According to HSE06, PbBi2SnO6 (space group R32, no. 155) (at 6 GPa) has a computed smallest direct gap of 1.786 eV. At the PBE level, LiScFe2O4 (space group P4/mmm) (at 4 GPa) shows an a of 3.729 Å, a c of 5.675 Å, a mass per unit volume of 4.789 g/cm³, a ⟨dNN⟩ of 1.985 Å, a shortest bond length from Fe to its first coordination sphere of 1.866 Å and a longest Fe bond length in the first coordination shell of 1.866 Å. At the r2SCAN level, AuIn2Sn2Sb (space group R3m, no. 160) (+2.4% biaxial strain in the (0001) plane, other dimensions held) shows a near-Fermi-level density of states (DOS, window half-width ≈ 0.2 eV) of 0.403 states/eV per atom and an average in-plane stress (σxx + σyy)/2 (tensile > 0) of 1.786 GPa. At the PBE level, BaCdSb2 (space group I4/mmm) (on the lattice of BaMnSb2) shows a ⟨dNN⟩ of 3.136 Å and a Cd-site bond length averaged over the 4 nearest neighbours of 2.936 Å. At the revPBE level, Ca2NiMoSb4 (space group P-4m2, no. 115) (at 6 GPa) shows a computed band gap of 0.00 eV. According to r2SCAN+rVV10, HfRh3 (space group Pm-3m) has a near-Fermi-level density of states (DOS, window half-width ≈ 0.2 eV) of 0.781 states/eV per atom, a mean Fermi velocity ⟨vF⟩ of 4.718 10⁵ m/s, a Voigt–Reuss–Hill shear modulus of 131.8 GPa, an E_Hill of 336.1 GPa, a stiffness matrix element C11 of 371.5 GPa and a stiffness matrix element C12 of 188.1 GPa. According to LDA, WGeSi (space group Cmcm, no. 63) (+0.8% uniaxial strain along [100]) (remark: doubtful) has a near-Fermi-level density of states (DOS, window half-width ≈ 0.2 eV) of 0.151 states/eV per atom. According to PBE, Ag2GaAlO4 (space group P2/m, no. 10) (at 7.5 GPa) has an atomic volume of 11.4 Å3/atom. According to LDA, In5PAs4 (space group I-4, no. 82) has an E_form of -0.21 eV atom⁻¹. At the TPSS level, Pt6InSb (space group P4/mmm, no. 123) shows a near-Fermi-level density of states (DOS, window half-width ≈ 0.2 eV) of 0.371 states/eV per atom. According to r2SCAN, Ta2NbPO10 (space group Pmm2, no. 25) (on the lattice of Ta2NbVO10) has a computed band gap of 0.52 eV. According to LAK, HfNb2MoN4 (space group P2/m, no. 10) has a near-Fermi-level density of states (DOS, window half-width ≈ 0.2 eV) of 0.245 states/eV per atom. At the PBEsol level, strontium aluminum niobate (space group P4/mmm, no. 123) (+0.75% uniaxial strain along [100]) (remark: doubtful) shows an electron effective mass of 0.40 m_0. At the PBE level, Co3O4 (space group Fd-3m) (+4.5% biaxial strain in the (001) plane, other dimensions held) (remark: doubtful) shows a lowest zone-center optical phonon frequency (negative if imaginary) of 139.3 1/cm. According to HSE06@PBE, BaSnZr2O6 (space group P4/mmm, no. 123) (at 2 GPa) has a computed smallest direct gap of 4.297 eV. At the r2SCAN+rVV10 level, HgGaSeTe (space group P-6m2, no. 187) shows a near-Fermi-level density of states (DOS, window half-width ≈ 0.2 eV) of 0.277 states/eV per atom.